DFT results

| Compound | Case | Method | Remark | Result |
|---|---|---|---|---|
| amorphous InGaZnO4 | O atom (of a hydroxyl; neighbours Zn at 2.02 Å (which has 5 O), Zn at 2.08 Å (4 O), In at 2.39 Å (6 O); H at 0.979 Å; 0.98 Å from the defect) at interstitial H (charge +1; as a hydroxyl; nearest metals Zn at 2.4 Å, Zn at 2.5 Å, Zn at 2.5 Å, In at 2.7 Å and Ga at 2.9 Å), 1 eV broadening, energy scale calibrated to ZnO's measured peak | LAK with a full core hole on r2SCAN geometries | not checked against measurements; a learned potential made the glass | peak cross-section of the O K-edge absorption (1st of 2 peaks) 1.20 Mb; peak cross-section of the O K-edge absorption (2nd of 2 peaks) 1.30 Mb |
| amorphous oxide with a metal composition of In:Ga:Zn = 2:1:1 | O atom (neighbours Zn at 1.99 Å (which has 4 O), In at 2.08 Å (5 O), In at 2.08 Å (5 O); 2.75 Å from the defect) at an O vacancy (charge 0; the missing O was bonded to 1 In and 2 Ga; nearest metals Ga at 1.6 Å, Ga at 1.6 Å, In at 2.1 Å, Zn at 3.2 Å and In at 3.2 Å), smeared by 1 eV, energy axis anchored to the peak position measured for ZnO | LAK with a full core hole on r2SCAN geometries | not checked against measurements; a learned potential made the glass | peak cross-section of the O K-edge absorption (1st of 3 peaks) 0.69 Mb; peak cross-section of the O K-edge absorption (2nd of 3 peaks) 0.97 Mb; peak cross-section of the O K-edge absorption (3rd of 3 peaks) 0.78 Mb |